Q: What does hybrid DFT (HSE06) give for a-Ga₂O₃ with interstitial O (EF = Ec, μ = ½E(O₂), O_a–O_b peroxo species when q = 0, r(O_a–Ga) = 1.93, 2.05 Å, r(O_b–Ga) = 1.85, 2.02 Å) (remark: a learned potential made the glass; not checked against measurements, and a related check on crystals missed; a single hole may be bound too weakly; one site in one model)?
A: The formation energy in charge state -1 is -0.17 eV.

Q: What does r2SCAN+rVV10//rev-vdW-DF2 give for CH₃CH on the Al/Co-terminated (110) surface of CoAl (remark: the same calculation in rev-vdW-DF2 missed its lab check; the slab's lower magnetic state isn't used)?
A: The ΔEf [CH₄(g)/H₂(g) reference] is 1.20 eV.

Task: estimate the r2SCAN+rVV10//rev-vdW-DF2 result for Ni(iPr-dad) adsorbed on Ni-terminated δ-Ni2Si(100) (axes b < a < c) (iPr-dad: 1,4-diisopropyl-1,4-diazabutadiene) (remark: the same calculation in rev-vdW-DF2 missed its lab check).
Answer: ΔE_form (ref. Ni(s), CH₄(g), NH₃(g), H₂(g)) 6.33 eV

Q: What does rev-vdW-DF2 give for CCHC(O)CHCC adsorbed on the Rh (211) facet (remark: this method missed its lab check)?
A: The formation energy E_f with respect to gaseous CH₄, H₂O and H₂ is 6.75 eV.